{"formula": "rhombohedral I4Sb2SeSn3", "sg": "R3m, no. 160", "xc": "r2SCAN+rVV10", "shear modulus [GPa]": 11, "modulus of elasticity [GPa]": 28}
{"formula": "monoclinic AgO7TlV2", "sg": "C2, no. 5", "xc": "HSE06 hybrid DFT", "calculated direct band gap [eV]": 2.83, "density ρ [g cm⁻³]": 5.40, "energy above the convex hull of competing phases [meV atom⁻¹]": 1}
{"formula": "trigonal InLi2", "sg": "P-3m1, no. 164", "xc": "r2SCAN meta-GGA", "incompressibility [GPa]": 30}
{"formula": "triclinic FeNi3P10Si2", "sg": "P-1, no. 2", "xc": "r2SCAN meta-GGA", "magnetic moment per atom [μ_B/atom]": 0.00}